Simulation summary

crystal & case & functional & remark & shortest Al–Ni bond length between adsorbate and surface [Å] & nearest-neighbor distance from adsorbate Al to surface Al [Å] & longest aluminum-carbon bond length in the adsorbate [Å] & longest carbon-hydrogen bond length in the adsorbate [Å] \\
\hline
Al(CH3)2 adsorbed on Al/Ni-terminated NiAl(110) precovered with 3.7 (Cp) per nm² & 1.64 nm² cell & rev-vdW-DF2 & an adsorbed state may be short-lived & 2.39 & 3.01 & 2.00 & 1.11 \\